Sn in bcc W at the Σ = 3 symmetric tilt boundary, GB plane (112), rotation axis [1-10], area per solute atom of 0.74 nm² / r²SCAN (remark: not checked against measurements) / free-surface segregation energy from a substitutional site in bulk W (negative if bound) (solute at its most stable site on either fracture surface) -3.56 eV
Ti at the coincidence interface of W(001) with TiN(001), one solute atom per 0.80 nm², matched at 8:9 surface cells, rotated by 45°, TiN strained by -0.2% and -0.2% / r²SCAN (remark: not checked against measurements; an idealized interface, with no sites tried inside the TiN) / free-surface segregation energy from a substitutional site in bulk W (negative if bound) (solute on the TiN fracture surface) 3.04 eV